{"compound": "product adduct in the gas-phase ligand-exchange reaction of BBr3 with AlH3 to give BHBr2 and AlH2Br", "system": "in the singlet electronic state", "method": "ωB97X-D3(BJ)", "Mayer bond order of the additional Br–Al bond between the two reactants": 0.79, "Hirshfeld fragment charge (first reactant) [e]": -0.20}